Computed values

MgRuSi$_4$ in I4/mcm; r²SCAN; interband imaginary permittivity ε″ at 0.5 eV: 29; interband imaginary permittivity ε″ at 0.75 eV: 16; interband imaginary permittivity ε″ at 1 eV: 10; interband imaginary permittivity ε″ at 1.25 eV: 11; interband imaginary permittivity ε″ at 1.5 eV: 17; interband imaginary permittivity ε″ at 2 eV: 19
Sc$_4$IrPt$_3$ in Pmmm; r²SCAN; interband imaginary permittivity ε″ at 0.5 eV: 35; interband imaginary permittivity ε″ at 0.75 eV: 30; interband imaginary permittivity ε″ at 1 eV: 18; interband imaginary permittivity ε″ at 1.25 eV: 10; interband imaginary permittivity ε″ at 1.5 eV: 9.9; interband imaginary permittivity ε″ at 2 eV: 7.5
Mg$_6$ZnBi in Amm2; r²SCAN; interband imaginary permittivity ε″ at 3 eV: 6.9; interband imaginary permittivity ε″ at 5 eV: 1.5
Hf$_2$Ir$_3$In$_2$ in R-3m; r²SCAN; interband imaginary permittivity ε″ at 3 eV: 11; interband imaginary permittivity ε″ at 5 eV: 16